First-principles data

With r2SCAN, we obtain for interstitial H near the interface of ZrO₂/SiO₂ on Si(001) (1.3 Å into the amorphous SiO2 from interface 1, the upper (001) face of Si against SiO2, bonded to 1 O at charge +1, bonded to 1 Si at charge -1, Fermi level at the VBM of Si, against H2 molecules) (remark: one site in one model; not checked against measurements) a formation energy (charge +1) of 0.87 eV.
Calculations on an In atom (bonded to 5 O; to 4 O without the defect; 2.57 Å from the defect) at interstitial H (charge +1; as a hydroxyl; nearest metals Zn at 2.2 Å, Zn at 2.4 Å, In at 2.6 Å, Zn at 2.6 Å and Ga at 2.9 Å) in amorphous mixed oxide of indium, gallium and zinc in the atomic proportions 1:3:2 with LAK on r2SCAN geometries (remark: such values missed their lab check, which had only other elements; a learned potential made the glass) yield a quadrupole coupling C_Q of ¹¹⁵In of -221 MHz.
With PBEsol ΔSCF on r2SCAN geometries, we obtain for a vacancy–sodium defect pair (VO–NaSn) in α-SnO [P4/nmm] (charge +1, atom: Sn with 3 O at 2.13 to 2.14 Å, 2.4 Å from the defect) (remark: such values missed their lab check, which had only other elements) a core-level Sn 3d binding-energy shift (relative to the perfect crystal) of 0.18 eV.
Calculations on a hydrogen–lanthanum defect pair (Hᵢ–La_Zr) in ordered Hf₀.₅Zr₀.₅O₂ [Pc] (polar orthorhombic phase, Hf and Zr in alternate (001) planes, charge 0, C1 symmetry, local vibrational mode: the highest of 2, mainly a stretch of O-H) with r2SCAN yield an isotope shift of the harmonic wavenumber (D in place of the defect's H) of -979.8 cm-1, a harmonic H/D wavenumber ratio (D in place of the defect's H) of 1.376 and an isotope shift of the harmonic wavenumber (¹⁸O in place of ¹⁶O at an O 0.97 Å from the defect's H) of -11.0 cm-1.
Calculations on a cobalt atom occupying a silicon lattice site (CoSi) in zinc-blende Si₀.₅Ge₀.₅ (an ordered alloy, charge -2, spin 3/2, about Td symmetry, nucleus: Si with 4 Ge at 2.39 to 2.40 Å, 7.86 Å from the atom with the most spin, mean of 12 alike) with r2SCAN on HSE06 geometries (remark: the isotropic part lacks core polarization) yield an isotropic ²⁹Si hyperfine coupling a of -2.39 MHz and an axial ²⁹Si hyperfine coupling b (A∥ = a + 2b) of -0.33 MHz.
With PBEsol, we obtain for O diffusion along the coincidence interface of Ru(0001) with O-terminated α-quartz SiO2(0001) (matched at 13:4 surface cells, rotated by 13.9°, SiO2 strained by -0.9% and -0.9%) (remark: the same calculation in r2SCAN missed its lab check; an idealized interface) an energy of the substitutional O above the most stable state of O there of 1.29 eV.
Calculations on a silicon–iron defect pair (SiGa–FeGa) in monoclinic Ga₂O₃ (charge +1, spin 5/2, on the Ga site with 4 O at a mean 1.84 Å and the Ga site with 6 O at a mean 2.00 Å, about Cs symmetry, nucleus: O with 2 Ga at 1.83 to 1.94 Å and 1 Fe at 1.95 Å, 1.95 Å from the atom with the most spin, mean of 2 alike) with HSE06 yield a net p spin on the atom (in its PAW sphere) of 0.110 electrons.
Calculations on the step MoO₂Cl₂* + B* → MoO₂Cl* + BCl* on Mo(110) with a preadsorbed B coverage of 23.2 nm⁻² (1.12 nm² cell) with rev-vdW-DF2 (remark: the barrier may be far too high, as the path may not begin at the reactant's lowest pose) yield a Cl-B distance in the transition state (forming bond) of 2.47 Å, a magnitude of the transition state's imaginary frequency (rigid slab) of 137 cm-1, a net Bader charge on the adsorbate in the transition state of -0.70 e and a zero-point correction to the forward barrier of -0.04 eV.
With LAK on r2SCAN geometries, we obtain for an O atom (bonded to 2 In and 2 Zn; 3.72 Å from the defect) at an O vacancy (charge +2; the missing O was bonded to 2 In and 2 Zn; nearest metals Zn at 1.8 Å, Zn at 2.0 Å, In at 2.4 Å, In at 2.4 Å and Ga at 3.1 Å) in amorphous mixed oxide of indium, gallium and zinc in the atomic proportions 5:1:3 (remark: such values missed their lab check; a learned potential made the glass; includes a lasting rearrangement of the glass) a quadrupole coupling C_Q of ¹⁷O of -1.84 MHz.
Calculations on a Ta atom (bonded to 5 Cl, and to F of the surface) of intact adsorbed TaCl5 on F/Si(100)-(2×1) (1 ML, one F per dimer atom) (coverage 0.85 per nm²) with HSE06 ΔSCF on r2SCAN+rVV10 geometries (remark: not checked against measurements; less sure, as electrons probably drifted into a level that the hole pulls down; less sure for a transition metal in a compound) yield a core-level Ta 4f7/2 binding-energy shift (relative to Ta bonded to 5 Cl in gaseous TaCl5) of -0.99 eV.
Calculations on an O atom (bonded to 2 In, 1 Ga and 1 Zn; 3.17 Å from the defect) at an O vacancy (charge 0; the missing O was bonded to 4 In; nearest metals In at 1.8 Å, In at 1.9 Å, In at 2.3 Å, In at 2.8 Å and Zn at 3.8 Å) in amorphous mixed oxide of indium, gallium and zinc in the atomic proportions 3:1:1 with HSE06 on r2SCAN geometries (remark: such values missed their lab check; a learned potential made the glass; the structure isn't a minimum in HSE06; includes a lasting rearrangement of the glass) yield a quadrupole coupling C_Q of ¹⁷O of 1.69 MHz.
Calculations on a single Si atom interacting with a perfect free-standing monolayer of 1H-WSe₂ (at the transition state for passing through) with r2SCAN+rVV10 (remark: bonds of the sheet break open; new bonds form within the sheet) yield a distance from the sheet's mid-plane of 0.52 Å, a Bader charge of Si of 1.03 e, a magnetic moment in the PAW sphere of Si of 0.00 μB, a shortest distance from the guest Si to the sheet's Se of 2.23 Å, a shortest distance from the guest Si to the sheet's W of 2.32 Å and a largest displacement of an atom of the sheet of 1.28 Å.
With ωB97X-D3(BJ), we obtain for the homogeneous gas-phase silylation step ZrF₄ + SiHCl₃ → Zr(SiCl₃)F₃ + HF (remark: an atom bridges the metal and another atom in the product) a Zr-Si distance (new bond in the first product) of 2.68 Å, a Zr-Si Mayer bond order (new bond in the first product) of 0.73 and a Hirshfeld charge on the Zr in the first product of 0.80 e.
With harmonic transition-state theory on RPBE//rev-vdW-DF2, we obtain for the dissociation of adsorbed SiBr₂CH₃ into adsorbed SiBrCH₃ and adsorbed Br on the Si-terminated (021) surface of ZrSi₂ (c < a < b setting) (remark: the saddle has no imaginary mode on a rigid slab; further bonds break past the saddle) a log10 of the forward rate constant in s⁻¹ (200 °C) of 8.7, a log10 of the forward rate constant in s⁻¹ (300 °C) of 9.4, a log10 of the forward rate constant in s⁻¹ (400 °C) of 9.9 and a log10 of the backward rate constant in s⁻¹ (300 °C, per site at unit coverages) of 3.3.
With PBEsol on r2SCAN geometries, we obtain for yttrium diffusion by exchange with a vacancy in orthorhombic TiSi [Pnma] (on Ti's site, paired with a vacancy of Ti, axes b < c < a) (remark: not checked against measurements) a solute-vacancy binding energy (positive if they attract) of 0.09 eV.
With ωB97M-V/C-PCM//B3LYP-D4, we obtain for the aqueous cleavage of the Si-O bond of Si(OSiH3)F2-OSiH3 (a cluster model of SiO2) by F⁻ (2 further explicit waters, etchant at 1 mol/L, associative path) (remark: this method missed its lab check) a Gibbs energy barrier at 25 °C (largest rise from the reactants or any minimum reached first) of 62.2 kJ/mol and a log10 of the Eyring rate per bond in s⁻¹ (25 °C, 1 mol/L of etchant) of 1.9.